| Compound | Space group | Case | Theory | Density of states N(E) averaged over approximately E_F ± 0.4 eV [states/eV per atom] |
|---|---|---|---|---|
| ZrRh3Zn2 | P-3m1 | neutral Zn-on-Zr antisite, 36-atom cell | r²SCAN | 0.375 |
| trigonal yttrium gold silicide (YAuSi) | P31m | neutral Y vacancy, 27-atom simulation cell | HSE | 0.275 |